DFT results

1. plutonium(III) oxybromide (100) (space group No. 129), 6.1 Å film: PBEsol largest spin moment on one atom 4.312 μB
2. zinc orthosilicate-II, Mo_Si, 1 in 6: HSE06 (remark: doubtful: two programs disagree under PBEsol) largest spin moment on one atom 1.140 μB
3. Cd₂Mn₃O₈ (space group No. 12): r²SCAN (remark: not the ground state) largest spin moment on one atom 2.687 μB
4. scheelite strontium tungsten oxide, Lu_Sr, 25% Lu: r²SCAN (remark: doubtful: differences from other cells or methods may come from unequal k-meshes, smearings or other settings) largest spin moment on one atom 0.371 μB
5. La₂NiPtO₆ (space group No. 12): r²SCAN (remark: not the ground state) largest spin moment on one atom 1.619 μB
6. Ag₂MnCr₂S₆ (space group No. 12): r²SCAN largest spin moment on one atom 3.219 μB
7. lithium ytterbium oxide, (001) film, about 7 Å thick, with Fe for the outermost Yb: r²SCAN (remark: 4f moments left out) largest spin moment on one atom 4.058 μB
8. Mn₃Sn₂Se₂ (space group No. 166): HSE06 largest spin moment on one atom 3.499 μB
9. CrMn2InN (space group Cmmm): HSE06 largest spin moment on one atom 3.284 μB
10. BaH₅O₃Br (space group No. 129), N_O (1-fold site), 1 in 12: HISS (remark: doubtful: the result may have an error that comes from the set-up or the analysis) largest spin moment on one atom 0.303 μB
11. Cs₂MoOF₅ (space group No. 107): rMGGAC largest spin moment on one atom 0.910 μB
12. LaCu₂F₆ (110) (space group No. 12), 3.7 Å film: HSE06 largest spin moment on one atom 0.434 μB
13. CuZnF5 (space group C2/c): r²SCAN (remark: not the ground state) largest spin moment on one atom 1.232 μB
14. SrCu2B2O6 (space group I4/mcm): N12 (remark: not the ground state) largest spin moment on one atom 0.547 μB
15. Ni2Ge3O8 (space group C2/m), (110) surface, 9.8 Å film: HSE06 largest spin moment on one atom 1.743 μB
16. Na₂Li₂ZrO₄ (space group No. 12), Liᵢ⁰, 27-atom cell: PBEsol largest spin moment on one atom 0.021 μB
17. CrAl (space group No. 62): PBEsol+SOC largest spin moment on one atom 0.001 μB
18. MnBiO4 (space group I41/amd), (110) surface, 10.2 Å film: LDA largest spin moment on one atom 2.091 μB
19. beta-iron(II) sulphate: r2SCAN+rVV10 largest spin moment on one atom 3.525 μB [experiment: FeSO4 (CrVO4 type, Cmcm): ordered moment 4.1 μB (for Fe)]
20. MnSb4Se7 (space group C2/m): LDA (remark: not the ground state) largest spin moment on one atom 4.637 μB
21. RbSbF3Br (space group P-1), Ge substituting for Sb, 1 in 6: HISS (remark: doubtful: the result may have an error that comes from the set-up or the analysis) largest spin moment on one atom 0.178 μB
22. K2NiF4-type Sr₂VO₄ (001), 18.9 Å film: PBEsol (remark: doubtful: differences from other cells or methods may come from unequal k-meshes, smearings or other settings) largest spin moment on one atom 0.545 μB
23. SrMn₂F₆ (101̄1) (space group No. 162), 10.5 Å film: r²SCAN (remark: doubtful: the result may have an error that comes from the set-up or the analysis) largest spin moment on one atom 4.414 μB
24. CsMoO₃ (001) (space group No. 11), 14.2 Å film: TASK largest spin moment on one atom 0.995 μB